Simulation summary

Formula & Space group & Functional & Theoretical electronic band gap [eV] \\
\hline
Ta3TiRh4Cu16 & #215 & DFT (PBEsol) & 0.00 \\
Na3SF & #221 & hybrid DFT (HSE06) & 3.59 \\